compound & case & functional & remark & result \\
\hline
gallium(III) arsenide (GaAs) & Sn–Si complex ($\mathrm{Sn_{Ga}}$–$\mathrm{Si_{As}}$), charge 0, C3v symmetry, local vibrational mode: the highest of 2, 2-fold degenerate & HSE06 at r²SCAN's lattice & - & harmonic wavenumber (64-site cell, one k-point) 403 cm-1 \\
OH-terminated α-cristobalite SiO$_{2}$(101) with 4.9 single Si-OH groups per nm² & band of the Si-O stretch of OH bonded to Si (mixed with the bend of OH bonded to Si; motion of the slab's own bonds; 10 modes per cell) at the reacting site before the step O-H* + MoOCl4 → O-MoOCl3* + HCl, computational cell 1.6 nm² in area & rev-vdW-DF2 & such values missed their lab check in r2SCAN+rVV10 & harmonic wavenumber (intensity-weighted mean) 901 cm-1 \\
hydroxylated α-Al2O3(0001), with 15.3 bridging OH per nm² & band of the Al-O stretch of OH bonded to two Al and Hf (the higher in wavenumber of 2 such; one mode per cell) at the reacting site before the step O-H* + (O)2HfCl2* → (O)3HfCl* + HCl (earlier: HfCl4 binds at O-H and loses Cl as HCl, then the grafted group loses Cl as HCl to another O-H), 1.4 nm² cell & PBEsol & such values missed their lab check in r2SCAN+rVV10; less sure, as it couples to atoms that were held & harmonic wavenumber 671 cm-1 \\
Si(111), with one H on each top Si atom & band of the bend of SiH bonded to three Si (8 modes per cell) at the reacting site after the step Si-H* + SiMe3(NMe2) → Si-SiMe3* + HNMe2, 1.2 nm² cell & rev-vdW-DF2 & the product may have lower forms & harmonic wavenumber (intensity-weighted mean) 613 cm-1 \\